{"formula": "triclinic Ga4Sb3Bi", "sg": "P1", "case": "ordering with Cm symmetry, 42% of pairs unlike", "xc": "PBEsol", "theoretical band-gap energy [eV]": 0.00}
{"formula": "tetragonal Zr3TiO8", "sg": "I-42m", "case": "ε_biax = +1% in the (001) plane", "xc": "rigid-ion Morse (force field)", "strain energy per atom [meV per atom]": 4.247, "mean in-plane normal stress in the tension-positive convention [GPa]": 5.966}